r2SCAN gives orthorhombic Nb$_{2}$Ni$_{3}$B$_{2}$ (space group Cmmm, no. 65) a volume of 11 Å³ per atom.